DFT results

ωB97M(2) with measured sublimation enthalpies gives the overall reaction WCl6(g) + 3 Al(CH3)3(g) → W(s) + 3 Al(CH3)Cl2(g) + 3 C2H6(g) (remark: the same calculation in ωB97M-V missed its lab check) a ΔH(298 K) of reaction of -7.94 eV.